Calculated properties

formula	symmetry	system	method	remark	result
a-GaZnO (Ga:Zn = 2:1)	-	O atom (bonded to 1 Ga and 3 Zn at 1.84 to 2.27 Å), quenched, defect-free, sample ID 8	r²SCAN with semicore states	such values missed their lab check; a learned potential made the glass	¹⁷O NMR quadrupolar coupling parameter C_Q 2.65 MHz
InGaZnO4 (amorphous, low density, 5.53 g/cm³)	-	Ga atom (bonded to 4 O; 3.83 Å from the defect) at an O vacancy holding one H (charge -1; as H on metal; the missing O was bonded to 1 Ga and 2 Zn; nearest metals Zn at 1.2 Å, Zn at 1.8 Å, Ga at 1.9 Å, Zn at 3.3 Å and Ga at 3.8 Å)	r²SCAN	such values missed their lab check; a learned potential made the glass; it may ionize in a larger cell; metals trap two of the electrons, and in HSE06 such forms are almost never as stable as charge +1	C_Q(⁷¹Ga) -10.4 MHz; EFG tensor asymmetry 0.77
cubic ordered Mg0.75Cd0.25Te	P-43m	substitutional silicon on the cadmium site (Si_Cd), alloy with an ordered atomic arrangement	DD-RSH-CAM	-	zero-phonon line energy E_ZPL for capture of a hole by the defect with charge 0 1.77 eV; relaxation energy for hole capture in charge state 0 0.47 eV; average vibrational quantum for hole capture by a center of charge 0 19 meV; lower limit of the Huang-Rhys parameter for hole capture at q = 0 24.3; classical hole capture barrier (q = 0) 0.90 eV; free-to-bound emission peak (radiative hole capture, initial q = 0) 1.30 eV
β-Ga2O3	C2/m	Cl on O's site next to Mg on Ga's site, in its lowest form at each charge	DD-r²SCAN	not checked against measurements	(1+/0) donor level above the valence band 1.25 eV; pressure coefficient of ε(+1/0) − EV -10 meV/GPa; pressure coefficient of the (+1/0) transition level relative to the conduction band, as depth below the CBM 55 meV/GPa
acac release from surface-bound Al(C2H5)2(acac) on Al-terminated NiAl(100), with both fragments remaining adsorbed	-	acac: acetylacetonate	r²SCAN+rVV10//rev-vdW-DF2	the same calculation in rev-vdW-DF2 missed its lab check; only an estimate, as no saddle converged	forward barrier Ea,fwd, referenced to the adsorbed reactant 1.20 eV; TS energy vs. gas-phase reactant -2.37 eV
(La, Sc) co-doped Ruddlesden-Popper Sr5Ti4O13 (2 La on Sr sites and 2 Sc on Ti sites per 2 formula units)	-	lowest-energy configuration in the search, zero-stress geometry, symmetry P-1	r²SCAN+rVV10	not checked against measurements	average bond length dav of Sr 2.696 Å; shortest nearest-neighbour bond length at Sr sites 2.464 Å; effective coordination number (ECoN) of Sr 9.5; maximum displacement of strontium atoms from their ideal sites 0.11 Å; average bond length dav of La 2.598 Å; shortest nearest-neighbour bond length at La sites 2.424 Å
a-GaZnO (Ga:Zn = 1:5)	-	O atom (bonded to 1 Ga and 2 Zn; 3.37 Å from the defect) at an O vacancy (charge +2; the missing O was bonded to 1 Ga and 2 Zn; nearest metals Zn at 2.2 Å, Zn at 2.3 Å, Ga at 2.7 Å, Ga at 3.1 Å and Zn at 3.3 Å)	LAK on r²SCAN geometries	such values missed their lab check; a learned potential made the glass; includes a lasting rearrangement of the glass	¹⁷O NMR quadrupolar coupling parameter C_Q 4.64 MHz
a-InZnO (In:Zn = 1:2)	-	O atom (bonded to 2 In and 3 Zn; 3.96 Å from the defect) at an O vacancy (charge 0; the missing O was bonded to 2 In and 1 Zn; nearest metals Zn at 1.6 Å, In at 1.7 Å, In at 1.8 Å, In at 3.3 Å and Zn at 3.6 Å)	LAK on r²SCAN geometries	such values missed their lab check; a learned potential made the glass	¹⁷O NMR quadrupolar coupling parameter C_Q 1.98 MHz
α-cristobalite SiO2(101) with a surface NH2 density of 4.9 nm⁻²	-	etch step (*O)3Si(NH2) + H2O(g) → (*O)3Si(OH) + NH3(g) (H2O replacing NH2), 1.63 nm² surface cell	HSE06-D3(BJ)//r²SCAN+rVV10 with a CCSD(T) cluster correction	r2SCAN+rVV10 missed its lab check on barriers; the surface is metastable, as it has a lower form	activation energy Ea with respect to the adsorbed reactant state 1.61 eV; barrier height relative to the separated reactants 1.11 eV; reverse barrier from the adsorbed products 1.71 eV
Rh(CH2CHCH2)3/Rh(100)	-	-	detailed balance with unit sticking on rev-vdW-DF2	this method missed its lab check on binding energies; a bond is so stretched that an adsorbate may be little more than its pieces	log10 of the desorption rate constant in s⁻¹ at 200 °C -27.8; log10 of the desorption rate constant in s⁻¹ at 300 °C -19.8; log10 of the desorption rate constant in s⁻¹ at 400 °C -14.2
clean GaAs(110)	-	neutral Te atom on As's site, 1.35 nm² cell	r²SCAN+rVV10	-	Bader atomic charge of Te in layer 1 -0.52 e; QTAIM charge of the Te atom in the second atomic layer -0.54 e; Bader partial charge on tellurium in the 3rd atomic layer -0.57 e; Bader charge of the Te atom in the fourth atomic layer -0.56 e; sixth-layer Te Bader charge -0.56 e
bare (0001) face of beta-Si3N4	-	F atom (in BF2; bonded to B) of reacted BF3 (split into BF2 (on N and Si) and F (on Si)), surface coverage 0.67 nm⁻²	r²SCAN on r²SCAN+rVV10 geometries	the surface is metastable, as it has a lower form; other products may be lower	ground-state Bader charge of F -0.81 e; Bader charge on F in the core-hole state, including the charge of the hole 0.01 e; adsorbate's uptake of Bader electrons in response to core ionisation (overstates the charge transfer) 0.27
interstitial O2 in amorphous In-Ga-O (In:Ga = 1:2)	-	mean over near-void sites	r²SCAN	a learned potential made the glass; not checked against measurements; it may sooner change its charge at most sites; a lower hop is often missed; one hop doesn't show how mobile it is; the sites that gave a value needn't be typical	lowest barrier for an elementary O2 migration step at charge 0 1.57 eV
gallium(III) antimonide (GaSb)	-	hydrogen–gallium complex (H_i–Ga_Sb), charge -1, Cs but nearly C3v symmetry, local vibrational mode: the highest of 5, an asymmetric Ga-H-Ga stretch	HSE06 at r²SCAN's lattice	rough, as the stretch pulls hard on its neighbours	vibrational wavenumber in the harmonic approximation using a cell with 64 sites and a single k point 1922 cm-1
AuAl2	Fm-3m	free-standing 0.96 nm diameter [100] nanowire, 24 atoms per repeat, as Al16Au8	RPBE on rescaled r²SCAN geometries	-	density of states at the Fermi level 0.358 states/(eV atom)
orthorhombic (Pca2_1) Hf0.5Zr0.5O2(001) ferroelectric capacitor with O-terminated RuO2(100) electrodes at zero bias	-	8 cation planes thick, ordered alloy, rutile RuO2 strained to fit the film, abrupt single-domain model, polarization counted from cubic fluorite, with 1 O added for each outermost cation at its top interface, polarized away from the top interface, at the interface that the polarization points away from	r²SCAN+rVV10	not checked against measurements; the film reconstructed here	number of contacts per unit area between film Zr and electrode Ru atoms 5.0 per nm²; closest Zr(film)···Ru(electrode) contact 3.26 Å; mean contact distance between the film's zirconium and the electrode's ruthenium atoms 3.35 Å; number of contacts per unit area between film Hf and electrode Ru atoms 3.8 per nm²; closest Hf(film)···Ru(electrode) contact 3.42 Å; mean contact distance between the film's hafnium and the electrode's ruthenium atoms 3.60 Å
a-SnO2:H_i	-	structure 4, 156 atoms per cell, EF = EC, μ = ½E(H2)	DD-PBE0	a learned potential made the glass; the activation energy is too high, to judge by measurements on In-Ga-Zn oxides	formation energy of the most stable site plus percolation barrier for migration, charge +1 -0.46 eV
reaction of ZrF3-NHZr(OH)3 (a model cluster for the oxidized zirconium nitride surface) with H2O2 in water that breaks the Zr–N bond without O–O cleavage	-	3 additional explicit H₂O, etchant at 1 mol L⁻¹, path starting with binding of the new group at the metal center	ωB97M-V/SMD//B3LYP-D4	this method missed its lab check; the change with temperature is unreliable; the metal has fewer neighbors than in many solids, so may react far more easily than its film; the metal may hold too few waters; ωB97M-V's barriers on metals are below measured ones; forms with a further bridge, which can be much lower, were left out	Gibbs free energy barrier at 80 °C (largest rise from the reactants or any preceding minimum) 69.2 kJ mol⁻¹; log10 of the Eyring rate constant per bond (s⁻¹) at 80 °C and 1 M etchant 2.6
gallium mononitride (GaN)	-	manganese–beryllium complex (Mn_Ga–Be_Ga), charge -1, spin 2, about Cs symmetry, nucleus: Ga with 4 N at 1.92 to 1.96 Å, 3.23 Å from the atom with the most spin, mean of 2 alike	r²SCAN on HSE06 geometries	the isotropic part lacks core polarization; in a test radical the isotropic part was over 25% off the all-electron value	⁶⁹Ga isotropic hyperfine coupling 11.5 MHz; ⁶⁹Ga anisotropic hyperfine parameter b (A∥ = a + 2b) 0.67 MHz
wurtzite-phase Al0.67Sc0.33N (0001) layer between two grounded Ti-terminated TiN (111) contacts	-	8 cation planes thick, ordered alloy with zigzag chains of the rarer cation, rock-salt TiN strained to fit the film, single domain, with Y in place of all the outermost cations at its top interface, polarized away from the top interface	r²SCAN+rVV10	not checked against measurements; the electrode is strained by up to 5.6%	relative change in out-of-plane lattice spacing from bulk to film center at the same in-plane lattice 1.2 %
alpha-aluminum(III) oxide	R-3c	vacancy–zinc complex (v_Al–Zn_Al), charge -2, spin 1, about C1 symmetry, nucleus: Zn with 6 O at 1.93 to 2.20 Å, part of the defect, 3.75 Å from the atom with the most spin	r²SCAN on HSE06 geometries	-	CQ(⁶⁷Zn) 17.6 MHz; Voronoi atomic spin population ρ 0.044 electrons
a free-standing (101) film of 8 cation layers cut from polar orthorhombic (Pca21) ZrO2	-	polar axis c, with 3 × (O added as a peroxide) on each face per 37 Å² cell	one-shot HSE06 on r²SCAN+rVV10 orbitals and geometries	not checked against measurements; the bare film is only metastable	change in ionization potential relative to the bare film (from the bulk VBM, averaged over both surfaces) 1.27 eV
bare θ-TaN(0001), ending in Ta	-	ordered monolayer of the amine C6H7N (R-NH2 → RNH2*, R = phenyl), 3.36 molecules per nm², 1 per cell	rev-vdW-DF2	a ring has leant over, and binds through its carbons	mean number of adsorbate–substrate bonds 9 per molecule; average length of the bonds between the molecule's carbon and surface tantalum 2.37 Å
4H-carborundum	-	phosphorus–magnesium complex (P_C–Mg_Si), 4H polytype, charge -1, C3v symmetry, local vibrational mode: the 2nd highest of 5, mostly of atoms other than the defect's Mg	PBEsol at r²SCAN's lattice	may lie within the host's longitudinal optical band	harmonic vibrational frequency 950 cm-1
gas-phase protolysis SiH3N(CH3)2 + (CH3)3CNH2 → SiH2(N(CH3)2)(NHC(CH3)3) + H2	-	-	ωB97M-V//ωB97X-D3(BJ)	-	quantum tunnelling correction factor at 100 °C from the Eckart model for the highest transition state 5.9; quantum tunnelling correction factor at 200 °C from the Eckart model for the highest transition state 2.6; quantum tunnelling correction factor at 300 °C from the Eckart model for the highest transition state 1.9; quantum tunnelling correction factor at 400 °C from the Eckart model for the highest transition state 1.5
(100) germanium substrate, originally bare with buckled dimers in a p(2×2) pattern, that has taken up 0.8 × 10¹⁴ HCl/cm²	-	recoil ejection of GeCl from the surface, 6.716 eV center-of-mass recoil of GeCl along the outward normal, with its Ge atom 2.04 Å below the highest atom and 3 Ge-Ge bonds to the substrate, cell area 1.28 nm², T = 0 K, one trajectory	r²SCAN molecular dynamics	-	max. displacement in the slab as the GeCl group gets clear 1.45 Å
MgO	Fm-3m	Sc on Mg's site next to Sc on Mg's site, in its lowest form at each charge	HSE	the supercell may bias an open shell's anisotropy; not checked against measurements	ΔE^f (q = 0, hydrostatic, ΔV/V0 = -1.5%) 173 meV; ΔE^f (q = 0, hydrostatic, ΔV/V0 = +1.5%) -165 meV; strain-induced change in formation energy of the defect in charge state 0, most favourable orientation, (001) biaxial strain of -2% 338 meV; strain-induced change in formation energy of the defect in charge state 0, most favourable orientation, (001) biaxial strain of +2% -277 meV; strain-induced shift in formation energy for the lowest-energy defect orientation, uniaxial stress along [110], -1% strain, q = 0 30 meV; strain-induced shift in formation energy for the lowest-energy defect orientation, uniaxial stress along [110], +1% strain, q = 0 -109 meV
aqueous [Zr(C3H2O4)2(OH)(H2O)2]⁻	-	pentagonal bipyramidal, singlet, ligand bound by 4 carboxyl O; ligand, in any protonation state: malonate	ωB97M-V/SMD//B3LYP-D4 with 12 explicit outer waters	-	total IAO charge on the outer water molecules -0.17 e
Ta adatom on freestanding pristine h-BN monolayer, biaxially stretched by 6%	-	-	r²SCAN+rVV10	this method missed its lab check	E_sheet + E_free atom − E_sheet+atom at the most stable site 1.35 eV; ETS (through-sheet penetration, free atom = 0) 0.40 eV; ΔE at the most stable site vs. bulk Ta 6.95 eV; E_f of the penetration transition state (μ_Ta = bulk Ta) 8.71 eV
the gas-phase dissociation YCl2(NiPr2)⁻ (rearranged) → YCl2 + NiPr2⁻	-	-	ωB97M-V//ωB97X-D3(BJ)	not checked against measurements	D(0 K) 4.02 eV
a bilayer of ZrSSe (S-Zr-Se from the bottom) on HfSe2 midway between AbC AcB and AbC BaC stacking	-	sites lettered from the bottom, anions in capitals, strained to a common lattice	HSE06-D3(BJ) on r²SCAN+rVV10 geometries	not checked against measurements	potential step ΔV (upper minus lower vacuum) -72.2 mV
aluminium nitride (AlN)	-	hydrogen–hafnium complex (H_i–Hf_Al), charge -1, spin 1/2, about C1 symmetry, nucleus: H with 2 Al at 1.80 to 1.81 Å and 1 Hf at 1.86 Å, part of the defect, 1.86 Å from the atom with the most spin	DD-PBE0 on HSE06 geometries	-	¹H Fermi contact coupling -2.87 MHz; electron–nuclear dipolar coupling A_dip of ¹H (A∥ = A_iso + 2A_dip) 2.77 MHz; Voronoi atomic spin population ρ 0.004 electrons